At the RPBE ΔSCF on r²SCAN+rVV10 geometries level, a surface Co atom (bonded to 9 Co, and to Si of the adsorbate; level with the adsorbate-free surface's top heavy atom) beside the adsorbed product of the step SiCl4 → SiCl3* + Cl* on bare Co(0001) surface (at a coverage of 1.19/nm²) (remark: its lab check passed, but had no case like this; its calibration, in a metal, may not carry over; the product may have lower forms; about the mean of a spin-split line) shows a BE(Co 2p3/2) relative to the Fermi edge with single-line experimental calibration of 778.34 eV.